diamond cubic Si in Fd-3m, Au on Si's site next to interstitial H, charge -2, C3v symmetry by r2SCAN -> bond length H-Au (at the defect, 64-site cell, one k-point) 1.617 Å, net spin moment 0 μB